First-principles data

## Pt5Cu3 (space group P4/mmm, tetragonal)
r²SCAN results
crystal density: 17.38 g/cm³
avg. NN distance rNN: 2.641 Å
unit-cell edge length a: 2.740 Å
c lattice constant: 14.83 Å
average Pt-site bond length (12 nearest neighbors): 2.719 Å

## HfFePd6 (space group P4/mmm, tetragonal)
r²SCAN results
remark: not the ground state
crystal density: 11.98 g/cm³
avg. NN distance rNN: 2.746 Å
unit-cell edge length a: 3.936 Å
c lattice constant: 15.62 Å
average Fe-site bond length (12 nearest neighbors): 2.754 Å

## Si2CP4 (space group Aea2, orthorhombic)
HSE06 results
crystal density: 2.192 g/cm³
avg. NN distance rNN: 1.988 Å
unit-cell edge length a: 6.291 Å
lattice parameter b: 15.76 Å
c lattice constant: 5.873 Å
average distance from the P site to its first coordination shell: 2.105 Å

## CaIrIn2 (space group Cmcm, orthorhombic)
r²SCAN results
crystal density: 8.534 g/cm³
avg. NN distance rNN: 2.820 Å
unit-cell edge length a: 4.255 Å
lattice parameter b: 10.52 Å
c lattice constant: 8.032 Å
average Ca-site bond length (13 nearest neighbors): 3.331 Å

## SnGe2C4Si (space group I-42m, tetragonal)
HSE06 results
crystal density: 5.738 g/cm³
avg. NN distance rNN: 1.945 Å

## Ru5Mn3 (space group I4/mmm, tetragonal)
PBEsol results
remark: not the ground state
crystal density: 11.15 g/cm³
avg. NN distance rNN: 2.558 Å
unit-cell edge length a: 3.696 Å
c lattice constant: 14.61 Å
average Ru-site bond length (8 nearest neighbors): 2.592 Å

## Ta3Ag2 (space group I4/mmm, tetragonal)
r²SCAN results
crystal density: 14.36 g/cm³
avg. NN distance rNN: 2.811 Å
unit-cell edge length a: 3.358 Å
c lattice constant: 15.56 Å
average Ag-site bond length (14 nearest neighbors): 3.028 Å

## CH3Br (space group P21/c, monoclinic)
rVV10 results
crystal density: 2.367 g/cm³
avg. NN distance rNN: 1.270 Å
unit-cell edge length a: 4.095 Å
lattice parameter b: 9.065 Å
c lattice constant: 7.490 Å
lattice parameter β (conventional cell): 106.7 °